Computed values

CdGeMg₂O₄ in Pmm2, orthorhombic by rev-vdW-DF2 -> median photon energy of the optical transitions 4.172 eV
VW3O8 in Pmmn by PBEsol -> E_form -2.1 eV/atom